DFT results

## O vacancy in amorphous In–Ga–Zn–O with a cation ratio In:Ga:Zn of 3:1:1
HISS results
remark: a learned potential made the glass; not checked against measurements
standard deviation over samples of the long-range migration barrier from the deepest site (charge +2): 0.34 eV

## hydroxylated monoclinic ZrO2(-111), with 4.5 bridging OH per nm², carrying the product of O-H* + Ru(tmm)(CO)3 → O-Ru(CO)3(tmm·H)*, reaction Ru(CO)3(tmm·H)* + H2 → Ru(CO)2(tmm·H)(H2)* + CO, in-plane cell area 1.33 nm²
rev-vdW-DF2//r²SCAN+rVV10 results
remark: not checked against measurements
reaction energy (from the separated reactants to the adsorbed products): 0.68 eV
reaction energy (from the separated reactants to the separated products): 1.07 eV
desorption energy of the gaseous product: 0.39 eV

## corundum (alumina), Ru-on-Al substitution (Ru_Al), in the q = -1 charge state
DFT-r2SCAN results
distance from Ru to O (the 6 nearest O): 2.07 Å
stretching force constant between Ru and O (the 6 nearest O): 11.7 eV/Å²

## Ni5P2 (space group P63cm)
rev-vdW-DF2 results
remark: has imaginary modes
shortest Ni-Ni distance: 2.422 Å
shortest Ni-P distance: 2.175 Å

## aluminum nitride (AlN), Mg-on-Al substitution (Mg_Al), charge 0, spin 1/2, about C3v symmetry, nucleus: Al with 4 N at 1.89 to 1.90 Å, 4.24 Å from the atom with the most spin, mean of 6 alike
r²SCAN on HSE06 geometries results
quadrupole coupling eQVzz/h of ²⁷Al: 1.43 MHz
net spin on the atom (in its Voronoi cell): 0.001 electrons

## densified a-SiO₂, one HF molecule, lowest-energy site in one cell, centered 2.58 Å from the nearest atom of the pristine glass, shortest contact H–O 1.66 Å
rev-vdW-DF2 on r²SCAN+rVV10 geometries results
remark: not checked against measurements; the glass is a bond-switching model
solution energy (from the free gas, negative if bound): -0.41 eV

## rearranged form of bare monoclinic HfO2(001), recoil ejection of O from the surface, kick 25° from the outward normal at a random open azimuth to the O atom, which has 2 O-Hf bonds to the surface and is outermost, 1.06 nm² cell at 0 K, one trajectory after a recoil of 10.83 eV
r²SCAN molecular dynamics results
kinetic energy of the O along the normal (at 5.72 fs): 6.86 eV
kinetic energy of the O along the normal (at 11.59 fs): 4.03 eV
kinetic energy of the O along the normal (at 20.64 fs): 2.14 eV
kinetic energy of the O along the normal (at 31.98 fs): 1.25 eV
kinetic energy of the O along the normal (at 45.75 fs): 0.77 eV
kinetic energy of the O along the normal (at 64.02 fs): 0.55 eV

## hydroxylated β-Ga2O3(010), with 5.8 terminal OH and 5.8 bridging OH per nm², after adsorbing 2.9 HCl per nm², removal of one surface atom as GaCl3(g), 1.37 nm² cell
r²SCAN+rVV10 results
remark: not checked against measurements; an upper bound
removal energy (at the easiest site found, with any ligands taken from the surface): 3.99 eV

## N₂H₄ adsorbed on the Ru(0001) surface
detailed balance with unit sticking on optB88-vdW//rev-vdW-DF2 results
remark: the same calculation in rev-vdW-DF2 missed its lab check on binding energies
log10 of the desorption rate constant in s⁻¹ (200 °C): 0.0
log10 of the desorption rate constant in s⁻¹ (300 °C): 2.9
log10 of the desorption rate constant in s⁻¹ (400 °C): 5.0

## amorphous silicon oxycarbide with 9% C and no H (modelled as Si42C10O64), one NH3 molecule, at one cell's bottleneck, in a ring of 9 Si and 9 O atoms, centred 2.39 Å from the nearest atom of the undisturbed glass, closest contact H to O 2.17 Å, at the transition state
r²SCAN+rVV10 results
remark: the glass is a bond-switching model; for the intact gas, which may also react with the glass
harmonic wavenumber of the guest with the glass held still (highest mode): 3580 cm-1
harmonic wavenumber of the guest with the glass held still (2nd highest mode): 3560 cm-1
harmonic wavenumber of the guest with the glass held still (3rd highest mode): 3450 cm-1
harmonic wavenumber of the guest with the glass held still (4th highest mode): 1650 cm-1
harmonic wavenumber of the guest with the glass held still (5th highest mode): 1640 cm-1
harmonic wavenumber of the guest with the glass held still (6th highest mode): 1180 cm-1

## reaction IrCp(CO)2(g) + 15/2 H2(g) → Ir(s) + 2 CO(g) + 5 CH4(g)
CCSD(T) with measured sublimation enthalpies results
reaction enthalpy at 298 K: -4.38 eV

## W adatom on Pt(111)
r²SCAN+rVV10 results
remark: this method missed its lab check on barriers; the program warned about an electronic state
hopping diffusion barrier in the easiest direction: 0.420 eV
barrier for exchange with a surface atom: 0.967 eV

## the gas-phase dissociative electron attachment e⁻ + GaMe(nBu) → Ga(nBu) + CH3⁻
PBE0-D3(BJ)//ωB97X-D3(BJ) results
remark: not checked against measurements
thermochemical threshold energy at 0 K: 1.58 eV

## amorphous oxide with a metal composition of In:Ga:Zn = 1:3:6, Zn atom (bonded to 5 O; 3.78 Å from the defect) at an O vacancy (charge +2; the missing O was bonded to 1 In, 2 Ga and 1 Zn; nearest metals Zn at 2.3 Å, In at 2.6 Å, Ga at 2.8 Å, Ga at 2.9 Å and Ga at 3.1 Å)
DFT-r2SCAN results
remark: not checked against measurements; a learned potential made the glass; without the cell's charged background, about 0.2 eV higher per unit of positive charge; with the core hole its sign may differ
initial-state Zn 1s binding-energy shift (relative to its element's mean in the defect-free film): -0.08 eV
initial-state Zn 1s binding-energy shift (relative to the same atom without the defect): 0.35 eV

## MoOCl4 adsorbed on Mo(321) precovered with 10.8 H per nm², 1.11 nm² cell
RPBE//rev-vdW-DF2 results
remark: the same calculation in rev-vdW-DF2 missed its lab check on clean surfaces; it may split as it lands
adsorption energy (negative if bound): -2.62 eV
change in adsorption energy from the clean surface (positive if weaker): 2.03 eV

## scandium-doped wurtzite AlN (25% of cation sites), (0001) thin film, 0% epitaxial strain, one Al₃₆Sc₁₂N₄₈ SQS supercell, lowest unconstrained path found for ferroelectric switching of 48 f.u.
HSE06 on r²SCAN+rVV10 geometries results
remark: not checked against measurements
switching barrier: 73.9 meV per formula unit

## LaRhSi (space group P213), r2SCAN structure
PBEsol + Boltzmann transport with a constant mean free path results
remark: the same calculation in r2SCAN missed its lab check
ordinary weak-field Hall coefficient at 295 K (negative if electron-like): 10.7 ×10⁻¹⁰ m³/C

## α-calcium fluoride, La-on-Ca substitution (La_Ca), μ_i = μ_i(pure element) for every species
r²SCAN with HSE06 band edges results
remark: not checked against measurements
formation energy with Fermi level in mid gap: -1.42 eV
most stable charge with Fermi level in mid gap: 1 e

## gaseous SiHMe2, name: hydridodimethylsilicon
ωB97M-V//ωB97X-D3(BJ) results
Si 3p share of the orbital emptied by vertical ionization: 71 %
Si 3s share of the orbital emptied by vertical ionization: 10 %
H 1s share of the orbital emptied by vertical ionization: 10 %
C 2p share of the orbital emptied by vertical ionization: 6 %
root-mean-square radius of the orbital emptied by vertical ionization: 1.7 Å

## GaMe3 adsorbed on bare anatase TiO2(101), 0.86 intact molecules per nm²
RPA+rSE@PBEsol//r²SCAN+rVV10 results
remark: not checked against measurements
adsorption energy (negative if bound): -1.35 eV

## dual cation-doped m-Hf₀.₅Zr₀.₅O₂ (P21/c) with Y on 3.12% and Sc on 3.12% of cation sites and charge-compensating vacancies on 1.56% of O sites, fully relaxed, single Hf₁₅Zr₁₅YScO₆₃ SQS
DFT-HSE06 results
mean static permittivity (at fixed strain): 17.9
lowest principal static permittivity (at fixed strain): 15.3
middle principal static permittivity (at fixed strain): 18.5
highest principal static permittivity (at fixed strain): 19.8

## Si substituting for Ti at the coincidence interface of C54 TiSi2(001) with Ti-terminated TiN(111), most stable site, one antisite atom per 1.38 nm², matched at 7:19 surface cells, rotated by 4.2°, TiN strained by -3.1% and -3.6%, with a the shortest axis and c the longest
DFT-r2SCAN results
remark: an idealized interface, with no sites tried inside the TiN; the host has moments that may be an artifact; the interface was relaxed in a higher electronic state
shortest Si-Si distance from the antisite atom: 2.35 Å
shortest Si-Ti distance from the antisite atom: 2.68 Å
Bader charge of the Si antisite atom: -0.35 e
Hirshfeld magnetic moment of the Si antisite atom: 0.00 μB
Voronoi volume of the Si antisite atom: 16.6 Å³

## H-covered diamond(100) at 23.7 H atoms/nm², starting from the clean (2×1) symmetric-dimer surface, 1.01 nm² slab cell
r²SCAN+rVV10 results
remark: a rebuilt layer, which a real surface needn't reach; r2SCAN+rVV10's magnetism here may be an artefact
mean Bader charge (added H bonded to 1 C): -0.03 e
mean H-C bond length (added H bonded to 1 C): 1.086 Å

## B2 nickel monoaluminide, Rh-on-Ni substitution (Rh_Ni)
DFT-PBEsol results
remark: not checked against measurements
relaxation volume: 3.6 Å³
slope of the formation energy with tensile biaxial strain in the (001) plane: -27 meV/%
slope of the formation energy with tensile strain under uniaxial stress along [100]: -8 meV/%

## tellurium-I, H on a lattice site (H_Te)
DFT-HSE06 results
remark: an unsure finite-size correction; spin-orbit coupling matters here, and is left out; this method missed its lab check
transition level above valence band (+1/-1): 0.15 eV
transition level below conduction band (+1/-1): 0.57 eV

## bixbyite In2O3 (space group Ia-3), Fe on In's site, S6-symmetric In site, neutral, 5 unpaired electrons, 1e20 defects/cm³
HSE06 (partly with r²SCAN force constants) + T-matrix and Boltzmann transport results
remark: the same calculation in r2SCAN missed its lab check; leaves out scattering by the defect's spin or reorientation
reduction of the lattice thermal conductivity at 300 K: 2.6 %
added thermal resistivity at 300 K: 2.1 m K/kW

## cubic yttrium oxide, Siᵢ diffusion, path: the lowest for long-range travel, charge +4
DFT-HSE06 results
remark: not checked against measurements
lowest principal value of the saddle's elastic dipole less the ground state's orientation average (positive if it expands the crystal): -12.4 eV
middle principal value of the saddle's elastic dipole less the ground state's orientation average (positive if it expands the crystal): -0.8 eV
highest principal value of the saddle's elastic dipole less the ground state's orientation average (positive if it expands the crystal): 1.3 eV

## reaction chain-C6* → 2 CCC* on Ni/Si-terminated NiSi(111), chain-C6: a chain of bare carbon atoms
rev-vdW-DF2 results
remark: the surface itself rearranges; the barrier may be too low, as DFT didn't follow the whole path
C-C distance in the transition state (breaking bond): 2.43 Å
magnitude of the transition state's imaginary frequency (rigid slab): 206 cm-1
net Bader charge on the adsorbate in the transition state: -4.99 e
zero-point correction to the forward barrier: -0.08 eV

## a-InGaZnO₄ obtained at a quenching rate of 270 K ps⁻¹, O atom (bonded to 1 In, 1 Ga and 1 Zn at 1.87 to 2.07 Å), defect-free quenched configuration #4
DFT-r2SCAN results
remark: such values missed their lab check; a learned potential made the glass
quadrupole coupling C_Q of ¹⁷O: 5.59 MHz
field-gradient asymmetry η: 0.17

## [Co(C₆H₅O₇)(OH)(H₂O)₂]²⁻ dianion in the aqueous phase, distorted octahedral, quartet, ligand bound by 1 alcohol OH and 2 carboxyl O, protonated at coordinated alcohol O; ligand, in any protonation state: citrate
ωB97M-V/SMD//B3LYP-D4 with no outer waters results
HOMO energy: -8.978 eV
LUMO energy (may be a diffuse state): 0.766 eV
continuum solvation energy: -833.9 kJ/mol
dipole moment (about the center of mass): 16.84 D

## L12 scandium trialuminide (space group #221), Si-on-Sc substitution (Si_Sc)
RPBE results
remark: not checked against measurements
relaxation volume: -0.4 Å³
slope of the formation energy with tensile biaxial strain in the (001) plane: 3 meV/%
slope of the formation energy with tensile strain under uniaxial stress along [100]: 1 meV/%

## two-atom system of uncharged Sc and Au in free space, lowest electronic state found, unrestricted calculation
scalar-relativistic CCSD(T) results
remark: unlike r2SCAN's
net number of unpaired spins (1.8 Å apart): 0.00
net number of unpaired spins (2 Å apart): 0.00
net number of unpaired spins (2.2 Å apart): 0.00